First-principles data

barium orthovanadate (Ba₃V₂O₈) in R3̄m, rhombohedral, H at the O position (H_O) (5-fold site), on 1 of 16 sublattice sites; r²SCAN; substitution energy: 4.9 eV
CaPdRuGe2 in I-4m2, Cu substituting for Pd, 1 in 5; rev-vdW-DF2 (remark: doubtful: it includes the strain energy of another functional's geometry); substitution energy: 1.2 eV
GaAl₃PAs₃ in Pmm2, orthorhombic, Hg at the Ga position (Hg_Ga), on 1 of 4 sublattice sites; SCAN+rVV10 (remark: doubtful: it includes the strain energy of another functional's geometry); substitution energy: 1.8 eV
Cu₂In₃ in P3̄m1, trigonal, Cd at the In position (Cd_In) (11-fold site), on 1 of 18 sublattice sites; HSE (remark: doubtful: it includes the strain energy of another functional's geometry); substitution energy: -0.2 eV
Ba₅SrMg₄ in P4/mmm, tetragonal, Li at the Mg position (Li_Mg) (site 1 of 2), on 1 of 16 sublattice sites; r2SCAN+SOC (remark: doubtful: it includes the strain energy of another functional's geometry); substitution energy: 0.1 eV
Zr₂TiNb₂N₅ in I4mm, tetragonal, Se at the N position (Se_N) (next to 2 Nb and 4 Zr), on 1 of 25 sublattice sites; HSE (remark: doubtful: it includes the strain energy of another functional's geometry); substitution energy: 5.1 eV
In2GaAs3 in R3, Fe substituting for Ga (site 1 of 2), 1 in 4; GGA-PBEsol; substitution energy: 1.9 eV
C15 NbCr2 in Fd-3m, Sb substituting for Nb, 1 in 8; optB88-vdW; substitution energy: 0.5 eV
In2Ga5P3Sb4 in Cm, Te substituting for P (next to 4 In), 1 in 9; SevenNet-0 (machine-learned potential); substitution energy: -0.1 eV
A15 Nb₃Ir, Ni at the Ir position (Ni_Ir), on 1 of 8 sublattice sites; r²SCAN; substitution energy: 1.8 eV
In₂NP in P3m1, trigonal, S at the P position (S_P) (site 1 of 2), on 1 of 8 sublattice sites; BEEF-vdW; substitution energy: -1.1 eV
BeHfSi in P6₃/mmc, hexagonal, Ga at the Si position (Ga_Si), on 1 of 24 sublattice sites; r²SCAN (remark: doubtful); substitution energy: 0.4 eV
BaSr₄Ca₄ in I4/mmm, tetragonal, La at the Sr position (La_Sr), on 1 of 12 sublattice sites; PET-MAD-S 1.6 (machine-learned potential); substitution energy: 0.5 eV
wurtzite GaP in P63mc, B substituting for Ga, 1 in 18; GGA-PBEsol; substitution energy: 1.0 eV
TiNb₂Mo₅ in I4/mmm, tetragonal, Ta at the Ti position (Ta_Ti), on 1 of 4 sublattice sites; r2SCAN+SOC (remark: doubtful: it includes the strain energy of another functional's geometry); substitution energy: -0.2 eV
NbWMo6 in P4/mmm, Bi substituting for W, 1 in 4; r²SCAN (remark: doubtful: it includes the strain energy of another functional's geometry); substitution energy: 2.4 eV
Mg₂Ti₄CN in P3̄m1, trigonal, B at the C position (B_C), on 1 of 4 sublattice sites; r2SCAN+rVV10; substitution energy: 1.5 eV
Pb₃CdSSe₃ in P1, triclinic, Ga at the Cd position (Ga_Cd), on 1 of 4 sublattice sites; r2SCAN+rVV10 (remark: doubtful: it includes the strain energy of another functional's geometry); substitution energy: 1.1 eV
C15 LuRh2 in Fd-3m, Ru substituting for Rh, 1 in 16; PET-OMat-S (machine-learned potential); substitution energy: 0.7 eV
SrPt2GaAl in I-4m2, Cu substituting for Pt, 1 in 10; GGA-PBEsol; substitution energy: 1.6 eV
HfZr₂S₆ in R3̄, rhombohedral, Ta at the Hf position (Ta_Hf), on 1 of 4 sublattice sites; optPBE-vdW (remark: doubtful: it includes the strain energy of another functional's geometry); substitution energy: 2.1 eV
CaIn₂Ge₂ in P3̄m1, trigonal, Na at the Ca position (Na_Ca), on 1 of 6 sublattice sites; TM (remark: doubtful: it includes the strain energy of another functional's geometry); substitution energy: 1.4 eV
Ba₂AgZn₄Ge₃ in P4̄m2, tetragonal, In at the Ag position (In_Ag), on 1 of 4 sublattice sites; r2SCAN+SOC (remark: doubtful: it includes the strain energy of another functional's geometry); substitution energy: -0.4 eV
TiTa2WN4 in P3m1, Nb substituting for Ta (site 1 of 2), 1 in 8; MACE-MPA-0 (machine-learned potential); substitution energy: -0.1 eV